DFT results

| Compound | Space group | Method | Result |
|---|---|---|---|
| CaNiSi2 | R-3m | MACE-MPA-0 (machine-learned potential) | lowest optical phonon at the zone centre (negative if imaginary) 148.8 cm⁻¹ |
| ZrIr2Ga | P4/mmm | DFT-LDA | volume 15.2 Å³/atom |